{"formula": "HfCo2Cu", "sg": "P4/mmm", "xc": "r2SCAN meta-GGA", "average interband contribution to Im(ε) in the 800–2500 nm range": 25}
{"formula": "ZnCo2Zr", "sg": "P4/mmm", "xc": "r2SCAN meta-GGA", "average interband contribution to Im(ε) in the 800–2500 nm range": 46}
{"formula": "Au11BaSi", "sg": "C2/m", "xc": "r2SCAN meta-GGA", "average interband contribution to Im(ε) in the 800–2500 nm range": 52}
{"formula": "ordered Hf0.5Zr0.5Al", "sg": "P4/mmm", "xc": "r2SCAN meta-GGA", "average interband contribution to Im(ε) in the 800–2500 nm range": 25}
{"formula": "AlIr2La2", "sg": "Immm", "xc": "r2SCAN meta-GGA", "average interband contribution to Im(ε) in the 800–2500 nm range": 33}
{"formula": "Pd6La2Sb3", "sg": "P-62m", "xc": "r2SCAN meta-GGA", "average interband contribution to Im(ε) in the 800–2500 nm range": 36}
{"formula": "Rh3VMg2", "sg": "Cmmm", "xc": "r2SCAN meta-GGA", "average interband contribution to Im(ε) in the 800–2500 nm range": 41}
{"formula": "Ni2DyB2C", "sg": "I4/mmm", "xc": "r2SCAN meta-GGA", "average interband contribution to Im(ε) in the 800–2500 nm range": 20}